## V3B2 (100) [P4/mbm]/Nd2O2Te (103) [I4/mmm] Schottky contact
r2SCAN+rVV10 with HSE06 band edges results
remark: this method failed a lab check: a barrier's change between two metals on one substrate; 4f levels left out
electron injection barrier: 0.671 eV
hole injection barrier: 1.50 eV

## TaN (10-10) [P-6m2]/Bi2O3 (010) [P2_1/c] Schottky contact
r2SCAN+rVV10 with HSE06 band edges results
remark: this method failed a lab check: a barrier's change between two metals on one substrate
electron injection barrier: -0.145 eV
hole injection barrier: 3.21 eV

## NiGe (001) [Pnma]/SrCuAs (10-10) [P6_3/mmc] Schottky contact
r2SCAN+rVV10 with HSE06 band edges results
remark: this method failed a lab check: a barrier's change between two metals on one substrate
electron injection barrier: 0.629 eV
hole injection barrier: -0.105 eV

## R-3m Bi4Se3(0001) on I-42d CdSnAs2(110)
r2SCAN+rVV10 with HSE06 band edges results
remark: this method failed a lab check: a barrier's change between two metals on one substrate
electron injection barrier: -0.203 eV
hole injection barrier: 0.394 eV

## 1L-arsenene on an Au (111) electrode
r2SCAN+rVV10 with HSE06 band edges results
remark: this method failed a lab check: a barrier's change between two contacts, against spectra
electron injection barrier: 0.744 eV
hole injection barrier: 1.36 eV

## NiGa on GaAs(110)
r2SCAN with HSE06 band edges results
remark: this method failed a lab check: a barrier's change between two contacts on one III–V crystal; this method failed a lab check: a barrier's change between two nitrides or other such compounds on Si or Ge
electron injection barrier: 0.627 eV
hole injection barrier: 0.598 eV

## Pt (111) [Fm-3m]/Ga2O3 (0001) [R-3c] Schottky contact
r2SCAN+rVV10 with HSE06 band edges results
remark: this method failed a lab check: a barrier's change between two metals on one substrate
electron injection barrier: 1.87 eV
hole injection barrier: 2.77 eV
observed: Pt on Ga2O3 (β): Schottky barrier for electrons 1.58 eV (single crystal, (010) face, 300 K, internal photoemission)

## Pt (110) [Fm-3m]/SiGe (110) [F-43m] Schottky contact
r2SCAN+rVV10 with HSE06 band edges results
remark: this method failed a lab check: a barrier's change between two metals on one substrate
electron injection barrier: 1.01 eV
hole injection barrier: -0.00641 eV

## TaAs2 (20-1) [C2/m]/HfS2 (0001) [P-3m1] Schottky contact
r2SCAN+rVV10 with HSE06 band edges results
remark: this method failed a lab check: a barrier's change between two metals on one substrate
electron injection barrier: 0.377 eV
hole injection barrier: 1.47 eV

## Tb/In2AsP (001) metal-semiconductor junction
r2SCAN with HSE06 band edges results
remark: this method failed a lab check: a barrier's change between two contacts on one III–V crystal; this method failed a lab check: a barrier's change between two nitrides or other such compounds on Si or Ge; 4f levels left out
electron injection barrier: -0.558 eV
hole injection barrier: 1.31 eV

## VN (100) [Fm-3m]/PdS (001) [P4_2/m] Schottky contact
r2SCAN+rVV10 with HSE06 band edges results
remark: this method failed a lab check: a barrier's change between two metals on one substrate
electron injection barrier: -0.0950 eV
hole injection barrier: 0.976 eV

## monolayer MoSSe (Se side down) on PdTe2
r2SCAN+rVV10 with HSE06 band edges results
remark: this method failed a lab check: a barrier's change between two contacts, against spectra
electron injection barrier: 1.08 eV
hole injection barrier: 0.870 eV

## Ag (111) [Fm-3m]/ZrO2 (210) [Pca2_1] Schottky contact
r2SCAN+rVV10 with HSE06 band edges results
remark: this method failed a lab check: a barrier's change between two metals on one substrate
electron injection barrier: 1.96 eV
hole injection barrier: 3.54 eV

## Cmce Ga(001) on P21/m HfSe3(001)
r2SCAN+rVV10 with HSE06 band edges results
remark: this method failed a lab check: a barrier's change between two metals on one substrate
electron injection barrier: 0.262 eV
hole injection barrier: 0.564 eV

## P-3m1 PtSe2(0001) on I4/mmm Ca4As2O(001)
r2SCAN+rVV10 with HSE06 band edges results
remark: this method failed a lab check: a barrier's change between two metals on one substrate
electron injection barrier: 1.47 eV
hole injection barrier: 0.393 eV

## Pt (111) [Fm-3m]/PbBr2 (001) [Pnma] Schottky contact
r2SCAN+rVV10 with HSE06 band edges results
remark: this method failed a lab check: a barrier's change between two metals on one substrate
electron injection barrier: 1.40 eV
hole injection barrier: 2.11 eV

## CoSi/AlGaSb2 (001) metal-semiconductor junction
r2SCAN with HSE06 band edges results
remark: this method failed a lab check: a barrier's change between two contacts on one III–V crystal; this method failed a lab check: a barrier's change between two nitrides or other such compounds on Si or Ge
electron injection barrier: 0.509 eV
hole injection barrier: 0.339 eV

## ScSb (100) [Fm-3m]/LaSeF (10-10) [P6_3/mmc] Schottky contact
r2SCAN+rVV10 with HSE06 band edges results
remark: this method failed a lab check: a barrier's change between two metals on one substrate
electron injection barrier: 0.806 eV
hole injection barrier: 1.64 eV

## FeAl6 (001) [Cmcm]/InP (110) [F-43m] Schottky contact
r2SCAN+rVV10 with HSE06 band edges results
remark: this method failed a lab check: a barrier's change between two metals on one substrate
electron injection barrier: 0.385 eV
hole injection barrier: 0.997 eV

## Ag(111) on WO3(010) (monoclinic tungsten trioxide structure)
r2SCAN+rVV10 with HSE06 band edges results
electron injection barrier: 0.128 eV

## MgAu (111) [Pm-3m]/CaI2 (0001) [P-3m1] Schottky contact
r2SCAN+rVV10 with HSE06 band edges results
remark: this method failed a lab check: a barrier's change between two metals on one substrate
electron injection barrier: 1.36 eV
hole injection barrier: 2.92 eV

## CoAl (110)/polar orthorhombic hafnia-type ZrO2 (110)
r2SCAN+rVV10 with HSE06 band edges results
electron injection barrier: 1.97 eV

## Al (100) [Fm-3m]/CsICl2 (12-32) [R-3m] Schottky contact
r2SCAN+rVV10 with HSE06 band edges results
remark: this method failed a lab check: a barrier's change between two metals on one substrate
electron injection barrier: 0.664 eV
hole injection barrier: 2.54 eV

## Cd/CdZnTe2 (110) metal-semiconductor junction
r2SCAN with HSE06 band edges results
remark: this method failed a lab check: a barrier's change between two contacts on one III–V crystal; this method failed a lab check: a barrier's change between two nitrides or other such compounds on Si or Ge
electron injection barrier: 0.665 eV
hole injection barrier: 0.812 eV

## Os on CdSe(10-10)
r2SCAN with HSE06 band edges results
remark: this method failed a lab check: a barrier's change between two contacts on one III–V crystal; this method failed a lab check: a barrier's change between two nitrides or other such compounds on Si or Ge
electron injection barrier: -0.451 eV
hole injection barrier: 1.87 eV

## Pt2Si (112) [I4/mmm]/BaSrTi2O6 (100) [I4mm] [perovskite (110)] Schottky contact
r2SCAN+rVV10 with HSE06 band edges results
remark: this method failed a lab check: a barrier's change between two metals on one substrate
electron injection barrier: 0.0507 eV
hole injection barrier: 3.25 eV

## Pm-3n W(110) on Pnma Sr3GeO(100)
r2SCAN+rVV10 with HSE06 band edges results
remark: this method failed a lab check: a barrier's change between two metals on one substrate
electron injection barrier: 0.311 eV
hole injection barrier: 0.346 eV

## Nb2C (100) [Pnma]/ScAlN2 (100) [Pmc2_1] [wurtzite (11-20)] Schottky contact
r2SCAN+rVV10 with HSE06 band edges results
remark: this method failed a lab check: a barrier's change between two metals on one substrate
electron injection barrier: 1.49 eV
hole injection barrier: 2.72 eV

## Pd (110) [Fm-3m]/Bi2O2Se (103) [I4/mmm] Schottky contact
r2SCAN+rVV10 with HSE06 band edges results
remark: this method failed a lab check: a barrier's change between two metals on one substrate
electron injection barrier: 0.0328 eV
hole injection barrier: 0.916 eV

## Rh(001) on HfO2(111) (baddeleyite structure)
r2SCAN+rVV10 with HSE06 band edges results
electron injection barrier: 2.34 eV

## Pm-3m HoRh(110) on Fm-3m RbCl(100)
r2SCAN+rVV10 with HSE06 band edges results
remark: this method failed a lab check: a barrier's change between two metals on one substrate; 4f levels left out
electron injection barrier: 1.15 eV
hole injection barrier: 5.14 eV

## Ti2InN (0001) [P6_3/mmc]/BAs (110) [F-43m] Schottky contact
r2SCAN+rVV10 with HSE06 band edges results
remark: this method failed a lab check: a barrier's change between two metals on one substrate
electron injection barrier: 1.12 eV
hole injection barrier: 0.637 eV